First-principles data

Q: What does PBEsol give for monoclinic InBeN (No. 14)?
A: The DOS within ~0.4 eV of E_F is 0.090 states/eV per atom, the isotropic shear modulus μ (Hill approximation) is 51.24 GPa, the Hill Young's modulus E_H is 127.1 GPa, the Poisson's ratio (Hill) is 0.240, the longitudinal sound speed in the polycrystalline material is 5.084 km/s and the aggregate shear-wave velocity V_S is 2.972 km/s.

Task: estimate the PBEsol result for LiCo2S2O2 (Cm) (+1.6% biaxial strain in the (001) plane) (remark: doubtful).
Answer: DOS within ~0.4 eV of E_F 0.572 states/eV per atom

Q: What does PBE give for orthorhombic RuTiV₂O₈ (No. 44) (at the lattice parameters of HfTiV₂O₈)?
A: The DOS within ~0.4 eV of E_F is 0.340 states/eV per atom.

Q: What does PBE give for hexagonal La₅Pb₃ (No. 193)?
A: The DOS within ~0.4 eV of E_F is 1.087 states/eV per atom.

Q: What does PBE give for Ta2MoCo9 (R3m) (-0.8% biaxial strain in the (0001) plane)?
A: The DOS within ~0.4 eV of E_F is 0.938 states/eV per atom.

Q: What does PBE+D3(BJ) give for hexagonal NbW₃S₈ (No. 187) (+2.4% (0001) biaxial strain, out-of-plane dimension fixed) (remark: doubtful: the average over energy may be far from the value at the Fermi level itself, and can even change the other way)?
A: The DOS within ~0.4 eV of E_F is 0.192 states/eV per atom.

Task: estimate the PBE+D3(BJ) result for monoclinic HfNbSn₂Te₈ (No. 8).
Answer: DOS within ~0.4 eV of E_F 0.493 states/eV per atom

Task: estimate the PBE result for monoclinic HfTi₂N₃ (No. 10).
Answer: DOS within ~0.4 eV of E_F 0.417 states/eV per atom

Q: What does PBE give for trigonal Hf₈Al₂C₃N₃ (No. 164)?
A: The DOS within ~0.4 eV of E_F is 0.336 states/eV per atom.

Q: What does PBEsol give for hexagonal CaIn₂ (No. 194)?
A: The DOS within ~0.4 eV of E_F is 0.187 states/eV per atom.

Q: What does PBEsol give for rhombohedral Li₄MnCo₃O₈ (No. 166) (-3% (0001) biaxial strain, out-of-plane dimension fixed) (remark: doubtful)?
A: The DOS within ~0.4 eV of E_F is 0.290 states/eV per atom.

Task: estimate the PBE result for monoclinic WO₂ (tungsten(IV) oxide) (No. 14) (at the lattice parameters of ZrO₂).
Answer: DOS within ~0.4 eV of E_F 0.819 states/eV per atom

Q: What does PW91 give for a two-dimensional (2D) nanosheet of TiTe₂ (titanium(IV) telluride)?
A: The DOS within ~0.4 eV of E_F is 0.503 states/eV per atom.

Task: estimate the PBEsol result for trigonal Sn₇Ge₃C₂ (No. 156).
Answer: DOS within ~0.4 eV of E_F 0.287 states/eV per atom

Task: estimate the r²SCAN result for monoclinic Zr₂TiN₃ (No. 11) (ε_biax = +2% in the (010) plane).
Answer: DOS within ~0.4 eV of E_F 0.364 states/eV per atom

Q: What does PBE give for orthorhombic ZnTe (zinc telluride) (No. 63)?
A: The DOS within ~0.4 eV of E_F is 0.279 states/eV per atom.

Q: What does GFN1-xTB (tight binding) give for trigonal NbW₃S₇Se (No. 156) (-1% strain applied along the [11̄00] axis)?
A: The DOS within ~0.4 eV of E_F is 0.267 states/eV per atom, the E_strain is 0.893 meV atom⁻¹ and the uniaxial stress (tension positive) is -1.749 GPa.

Task: estimate the rev-vdW-DF2 result for orthorhombic OsFe₃B₈ (No. 38).
Answer: DOS within ~0.4 eV of E_F 0.337 states/eV per atom

Q: What does LDA give for hexagonal Ni₈SiGe₃ (No. 187) (under an applied pressure of 12 GPa)?
A: The DOS within ~0.4 eV of E_F is 0.521 states/eV per atom.

Task: estimate the PBE result for hexagonal MgCo₆Ge₃Si₃ (No. 187) (+2.4% (0001) biaxial strain, out-of-plane dimension fixed).
Answer: DOS within ~0.4 eV of E_F 0.564 states/eV per atom and mean biaxial stress (tension positive) 8.355 GPa

Q: What does revTPSS give for monoclinic Hf₃Nb₃C₂N₄ (No. 12) (C2/m chemical order, 50% hetero-pairs)?
A: The DOS within ~0.4 eV of E_F is 0.344 states/eV per atom.

Q: What does PBEsol give for Ni3B (Pnma)?
A: The DOS within ~0.4 eV of E_F is 0.896 states/eV per atom.

Task: estimate the PBE+D3(BJ) result for trigonal W₃SnS₅Se₃ (No. 156) (-1.5% strain applied along the [112̄0] axis).
Answer: DOS within ~0.4 eV of E_F 0.175 states/eV per atom, E_strain 2.301 meV atom⁻¹ and uniaxial stress (tension positive) -2.493 GPa

Task: estimate the SCAN result for Mo3ReS8 (P-6m2) (at 0.5 GPa).
Answer: DOS within ~0.4 eV of E_F 0.236 states/eV per atom

Q: What does PBE give for hexagonal Ta₆AsP₅ (No. 189) (+2% strain applied along the [0001] axis)?
A: The DOS within ~0.4 eV of E_F is 0.312 states/eV per atom.

Q: What does LDA give for trigonal PbSiCSn (No. 156)?
A: The DOS within ~0.4 eV of E_F is 0.353 states/eV per atom.

Task: estimate the PBE result for trigonal Ir₃Al (No. 164) (at the lattice parameters of Co₃Al).
Answer: DOS within ~0.4 eV of E_F 0.515 states/eV per atom

Q: What does PBEsol give for monoclinic W₂Mo₅CrN₈ (No. 6) (-3% strain applied along the [010] axis)?
A: The DOS within ~0.4 eV of E_F is 0.429 states/eV per atom, the E_strain is 16.52 meV atom⁻¹ and the uniaxial stress (tension positive) is -18.80 GPa.

Q: What does LDA give for TaWS2Se2 (P3m1) (-1.2% uniaxial strain along [1-100]) (remark: doubtful: the average over energy may be far from the value at the Fermi level itself, and can even change the other way)?
A: The DOS within ~0.4 eV of E_F is 0.360 states/eV per atom.

Task: estimate the PBEsol result for orthorhombic HfTi₃Si₈ (No. 38) (ε_biax = -3% in the (100) plane).
Answer: DOS within ~0.4 eV of E_F 0.264 states/eV per atom, E_strain 23.95 meV atom⁻¹ and mean biaxial stress (tension positive) -8.727 GPa

Task: estimate the LDA result for trigonal Pb₃Si₃C₄Ge₂ (No. 156) (ε = -3% along [11̄00], all other strain components zero).
Answer: DOS within ~0.4 eV of E_F 0.191 states/eV per atom

Task: estimate the r²SCAN result for Sn3GePb3 (Cm).
Answer: DOS within ~0.4 eV of E_F 0.169 states/eV per atom